First-principles data

With HSE06, we obtain for the V_Al–S_N center in 2H-aluminum nitride (charge +1, spin 3/2, about Cs symmetry, nucleus: Al with 4 N at 1.88 to 1.89 Å, 1.88 Å from the atom with the most spin, mean of 2 alike, the higher in isotropic coupling's size of 2 such) (remark: the ground state is unsure) an aluminum-27 nuclear quadrupole coupling eQV_zz/h of -2.74 MHz, a ηQ of 0.75, an atomic spin population (Voronoi partitioning) of -0.001 electrons, a local s-channel spin population (PAW-sphere projection) of -0.003 electrons, an integrated p spin density inside the atomic PAW sphere of -0.005 electrons and a d-orbital spin population in the atom's PAW sphere of 0.004 electrons.

Calculations on the V_O–Si_Al center in θ-aluminium oxide (charge 0, spin 1/2, on the Al site with 4 O at a mean 1.77 Å and the O site with 3 Al at a mean 1.79 Å, about C1 symmetry, nucleus: Al with 5 O at 1.87 to 2.04 Å, with the most spin) with DD-PBE0 on HSE06 geometries yield an aluminum-27 nuclear quadrupole coupling eQV_zz/h of 3.59 MHz and an atomic spin population (Voronoi partitioning) of 0.293 electrons.